First-principles data

crystal & case & method & remark & result \\
\hline
β-Si$_{3}$N$_{4}$(0001) with NH$_{2}$ and NH coverages of 6.0 and 6.0 nm⁻² & band of the symmetric N-H stretch of hydrogen-bonded NH2 bonded to two Si (one mode per cell) at the reacting site after the step N-MoF5* + NH3 → N-MoF4(NH2)* + HF (earlier: MoF6 binds at N-H and loses F as HF; one surface proton had also moved), simulation cell of 1.5 nm² & DFT (PBEsol) & the product may have lower forms & mean length of the stretching bonds 1.068 Å \\
amorphous SiO$_{2}$ with 4.1 OH/nm² & band of the antisymmetric Si-O stretch of O bonded to two Si (one mode per cell) at the reacting site after the step O-H* + Si(nPr)(OMe)3 → O-Si(nPr)(OMe)2* + MeOH, simulation cell of 1.5 nm² & r²SCAN+rVV10 & one small patch, and a learned potential made the glass; the product may have lower forms & mean length of the stretching bonds 1.612 Å; Cartesian force constant between the bond's two atoms (along the bond) 26.8 eV/Å²; share of the named motion in the band 71 % \\
otherwise H-covered Si(001)-2×1 & band of the Si-Ge stretch of GeH3 bonded to Si (mixed with the motion of the slab's own bonds; 2 modes per cell) at the reacting site after the step Ge2H6(g) → GeH3* + GeH3* (at the two atoms of one dimer (bare Si and bare Si)), 2.4 nm² cell & r²SCAN+rVV10 & the product may have lower forms & mean length of the stretching bonds 2.372 Å; Cartesian force constant between the bond's two atoms (along the bond) 8.6 eV/Å² \\
otherwise H-covered Ge(001)-2×1, with its top layer of Si & band of the Si-Cl stretch of Cl bonded to Si (one mode per cell) at the reacting site before the step Cl* + H* → HCl(g) (with both atoms from the first of two neighbouring top atoms that aren't dimerised (SiH-Cl and SiH-H); each site atom also has an outer H), simulation cell of 2.6 nm² & r²SCAN+rVV10 & - & mean length of the stretching bonds 2.071 Å; Cartesian force constant between the bond's two atoms (along the bond) 13.8 eV/Å² \\
hydroxylated α-Al$_{2}$O$_{3}$(0001) (15.3 bridging OH/nm²) & band of the O-H stretch of OH bonded to two Al (one mode per cell) at the reacting site after the step O-H* + MoOCl4 → O-MoOCl3* + HCl, simulation cell of 1.4 nm² & r²SCAN+rVV10 & the product may have lower forms & mean length of the stretching bonds 0.959 Å; Cartesian force constant between the bond's two atoms (along the bond) 50.3 eV/Å² \\
Cu(111) (clean) & band of the symmetric Hf-Cl stretch of Cl bonded to Hf (one mode per cell) at the reacting site after the step HfCl4 → HfCl3* + Cl*, simulation cell of 0.9 nm² & r²SCAN+rVV10 & the product may have lower forms & mean length of the stretching bonds 2.328 Å; Cartesian force constant between the bond's two atoms (along the bond) 13.5 eV/Å² \\
Ru(0001) (clean) & band of the antisymmetric N-C stretch of CH3 bonded to N (mixed with the rock of CH3 bonded to N; skeletal bend at Ru bonded to N and 9 Ru; one mode per cell) at the reacting site before the step NMe2* + H* → HNMe2 (earlier: HNMe2 dissociates at a bond to H), simulation cell of 1.0 nm² & rev-vdW-DF2 & - & mean length of the stretching bonds 1.468 Å \\
clean Si0.75Ge0.25(001)-2×1 & band of the Si-Ge stretch of GeH3 bonded to Si (mixed with the motion of the slab's own bonds; one mode per cell) at the reacting site after the step GeH4(g) → GeH3* + H* (at the two atoms of one dimer (bare Si and bare Si)), simulation cell of 2.4 nm² & r²SCAN+rVV10 & the product may have lower forms & mean length of the stretching bonds 2.373 Å; Cartesian force constant between the bond's two atoms (along the bond) 8.6 eV/Å²; share of the named motion in the band 48 % \\
AlN(10-10) fully covered with Al–NH$_{2}$ and N–H groups (one adsorbate per top-layer Al or N) & band of the N-H stretch of hydrogen-bonded NH2 bonded to Al (one mode per cell) at the reacting site after the step N-H* + SiMe3(NMe2) → N-SiMe3* + HNMe2, simulation cell of 0.9 nm² & rev-vdW-DF2 & the product may have lower forms & mean length of the stretching bonds 1.028 Å \\